When the gold interstitial in α-Al₂O₃ (No. 167) (in the lowest-energy configuration along its migration path) is calculated with DFT-PBEsol (remark: not checked against measurements), the defect relaxation volume in charge state +1 at E_F = E_VBM is 23.8 Å^3 and the relaxation volume of the defect with charge +1, electron chemical potential at the CBM is 32.0 Å^3.